First-principles data

bare Nb(110) following oxygen adsorption, 1.1 × 10¹⁴ cm⁻² O added, reaction 1/2 O2(g) → O(surface), 0.92 nm² cell by rev-vdW-DF2//r²SCAN+rVV10 (remark: r2SCAN+rVV10 missed its lab check) -> mean differential reaction energy over the range from zero to this coverage -4.87 eV
fluorine-modified α-MoO3(010) (5.4 O/nm² of the bare surface replaced, each by 2 F), reaction O(surface) + 2 HF(g) → 2 F(surface) + H2O(g), 1.29 nm² cell by r²SCAN+rVV10 (remark: not checked against measurements; a rebuilt layer, which a real surface needn't reach; the slab may be too thin) -> mean energy of reaction for raising the coverage from 3.1 per nm² to this value -0.50 eV
reconstructed clean β-Si3N4(0001) surface after adsorption of 12.0 Cl/nm², reaction 1/2 Cl2(g) → Cl(surface), 1.50 nm² cell by HSE06//r²SCAN+rVV10 (remark: not checked against measurements; a rebuilt layer, which a real surface needn't reach; its edge-sharing tetrahedra may be unusually reactive) -> mean differential reaction energy over the range from zero to this coverage -1.39 eV, mean energy of reaction for raising the coverage from 9.3 per nm² to this value -0.89 eV
H-passivated Ge(111) (one H per top Ge atom) in which 7.2 H/nm² have been swapped for Cl, reaction H(surface) + 1/2 Cl2(g) → Cl(surface) + 1/2 H2(g), 1.25 nm² cell by HSE06//r²SCAN+rVV10 (remark: r2SCAN+rVV10 missed its lab check on metals) -> mean differential reaction energy over the range from zero to this coverage -1.38 eV
α-quartz SiO2(10-10) with 7.6 vicinal silanols per nm², after adsorbing 0.8 HF per nm², reaction HF(g) → HF(surface, split or whole), 1.31 nm² cell by rev-vdW-DF2//r²SCAN+rVV10 (remark: not checked against measurements) -> mean differential reaction energy over the range from zero to this coverage -0.73 eV
initially adsorbate-free anatase TiO2(001) with 3.1 × 10¹⁴ O atoms/cm² replaced, 2 Cl for each O, reaction O(surface) + 2 HCl(g) → 2 Cl(surface) + H2O(g), 1.28 nm² cell by r²SCAN+rVV10 (remark: not checked against measurements; a rebuilt layer, which a real surface needn't reach; the starting surface has a lower form) -> mean energy of reaction for raising the coverage from 1.6 per nm² to this value -0.96 eV
restructured hydroxylated hexagonal La2O3(0001) carrying OH, following ligand exchange of 2.5 OH nm⁻² for Br, reaction OH(surface) + 1/2 Br2(g) → Br(surface) + 1/2 O2(g) + 1/2 H2(g), 1.20 nm² cell by rev-vdW-DF2//r²SCAN+rVV10 (remark: not checked against measurements; a rebuilt layer, which a real surface needn't reach) -> mean differential reaction energy over the range from zero to this coverage 0.77 eV
InP(110) surface carrying 5.4 adsorbed bromine atoms per nm², with no adsorbates beforehand, reaction 1/2 Br2(g) → Br(surface), 1.47 nm² cell by RPBE//r²SCAN+rVV10 (remark: r2SCAN+rVV10 missed its lab check on metals; a rebuilt layer, which a real surface needn't reach) -> mean differential reaction energy over the range from zero to this coverage -1.23 eV, mean energy of reaction for raising the coverage from 4.1 per nm² to this value -1.02 eV
initially bare 4H-SiC(11-20) after adsorption of 22.4 F per nm², reaction 1/2 F2(g) → F(surface), 1.07 nm² cell by RPBE//r²SCAN+rVV10 (remark: r2SCAN+rVV10 missed its lab check on metals; a rebuilt layer, which a real surface needn't reach) -> mean differential reaction energy over the range from zero to this coverage -3.69 eV, mean energy of reaction for raising the coverage from 18.7 per nm² to this value -3.50 eV
diamond(100)-(2×1), with one H on each dimer atom, after replacing 11.9 H per nm² by F, reaction H(surface) + HF(g) → F(surface) + H2(g), 1.01 nm² cell by RPBE//r²SCAN+rVV10 (remark: r2SCAN+rVV10 missed its lab check on metals) -> mean differential reaction energy over the range from zero to this coverage 1.11 eV, mean energy of reaction for raising the coverage from 7.9 per nm² to this value 1.50 eV
initially bare NbN(100) after substitution of 2.6 N per nm², each by 3 F, reaction N(surface) + 3 HF(g) → 3 F(surface) + NH3(g), 0.78 nm² cell by r²SCAN+rVV10 (remark: not checked against measurements) -> mean differential reaction energy over the range from zero to this coverage -3.80 eV, mean energy of reaction for raising the coverage from 1.3 per nm² to this value -3.29 eV
fluorinated monoclinic ZrO2(001) with a bridging F coverage of 7.5 per nm², in which 1.9 O per nm² have been replaced by 2 F each, reaction O(surface) + 2 HF(g) → 2 F(surface) + H2O(g), 1.07 nm² cell by RPA@PBEsol//r²SCAN+rVV10 (remark: not checked against measurements; a rebuilt layer, which a real surface needn't reach) -> mean differential reaction energy over the range from zero to this coverage -1.54 eV